Calculations on Ba2BiSbO6 in R-3 with HSE06 yield a theoretical band gap of 2.85 eV.

Calculations on TiMgN₂ in R3̄m, #166 with r²SCANh yield a theoretical band gap of 1.25 eV.